Calculated properties

Compound, Symmetry, Method, Formation energy [eV/atom]
Na3MoN3, Cc, r²SCAN+rVV10, -0.56